wolframite-type MnO4W / DFT-r2SCAN / total magnetic moment per atom: 0.0 Bohr magnetons per atom